Computed values

| Compound | Symmetry | System | Theory | Remark | Result |
|---|---|---|---|---|---|
| WMoS3Se | - | sheet, -1% uniaxial strain in its plane, at right angles to a shortest lattice vector | GW (G₀W₀@r2SCAN) | - | calculated smallest direct gap 2.656 eV |
| Pd5 Sn1 Te2 | I4/mmm | +1% biaxial strain parallel to (001) | r2SCAN+D3(BJ) | - | volume 20 Å³ per atom |
| C9 Fe3 O9 Te2 | P-1 | at a pressure of 0.5 GPa | HSE06 hybrid DFT | doubtful | hole mass (harmonic mean over directions) 3.208 m_e |
| TaRu2Al6 | Fmmm | - | r2SCAN meta-GGA | - | formation energy -0.4 eV per atom |
| Al4SbSe3 | I4/mmm | - | DFT (PBEsol) | - | calculated band gap 0.0 eV |
| Mn1 Ni1 Zn6 | I4/mmm | at a pressure of 12 GPa | PBEsol+DMFT | - | largest lasting moment of a d shell in the paramagnet 1.427 μB; largest instantaneous moment of a d shell 2.355 μB; mass enhancement of the quasiparticles 2.146 |
| Li2 Pt1 Y3 | P-3m1 | - | SevenNet-0 (machine-learned potential) | - | formation energy -0.4 eV per atom |
| Cu1 Ni6 Pt1 | P4/mmm | - | DFT (PBEsol) | - | bulk modulus 227 GPa |
| C4 F4 N4 S1 Se3 Sn4 | Pm | -1.5% biaxial strain parallel to (001) | GW (G₀W₀@PBEsol) | - | calculated band gap 3.8 eV |
| Pt4 S7 Se3 Sn1 | P3m1 | at a pressure of 6 GPa | HSE06+D3(BJ) | - | calculated band gap 0.0 eV |
| Cu2Ge | P4/nmm | - | HSE06 hybrid DFT | - | calculated band gap 0.0 eV |
| Na2Zn2SbAs | P-4m2 | - | MS1 | - | formation energy -0.2 eV per atom |